HSE06 ΔSCF on r2SCAN+rVV10 geometries gives a surface Zn atom (bonded to 3 O, and to As of the adsorbate; 1.6 Å below the adsorbate-free surface's top heavy atom) beside intact adsorbed AsH3 on bare a-InGaZnO4 surface (coverage 0.86 per nm²) (remark: its lab check passed, but had no case like this; one small patch, and a learned potential made the glass; its calibration, in a metal, may not carry over) a core-level Zn 2p3/2 binding energy (from the vacuum level of the adsorbate-free surface, calibrated to one measured line) of 1027.82 eV.